DFT results

Crystal, System, Functional, Remark, Result
OH-terminated α-cristobalite SiO₂(101) bearing 4.9 single Si–OH groups per square nanometer, "surface O atom (bonded to Si, and to Hf of the adsorbate; 0.3 Å below the adsorbate-free surface's top heavy atom) beside the adsorbed product of the step O-HfCl2(OH)* + H2O → O-HfCl(OH)2* + HCl (earlier: HfCl4 binds at O-H and loses Cl as HCl, then H2O replaces the grafted group's Cl with OH, releasing HCl), adsorbed at a surface density of 0.61 × 10¹⁴ per cm²", r2SCAN ΔSCF on r2SCAN+rVV10 geometries, "its lab check passed, but had no case like this; the product may have lower forms", "O 1s core-level binding energy (CLBE, from the surface's pre-adsorption vacuum level, aligned to one measured peak) 537.30 eV; XPS chemical shift of O 1s from the substrate component -0.67 eV; initial-state contribution to the O 1s core-level shift relative to the substrate peak -0.15 eV; O 1s final-state shift vs. the substrate line -0.52 eV"
a-HfO₂ (6.7 OH/nm²), "O atom (bonded to H and C; donating an H bond to O) of intact adsorbed acetylacetone (enol), adsorbed at a surface density of 0.84 × 10¹⁴ per cm²", HSE06 ΔSCF on r2SCAN+rVV10 geometries, "its lab check passed, but had no case like this; one small patch, and a learned potential made the glass", "O 1s core-level binding energy (CLBE, from the surface's pre-adsorption vacuum level, aligned to one measured peak) 538.58 eV; XPS chemical shift of O 1s from the substrate component 4.23 eV"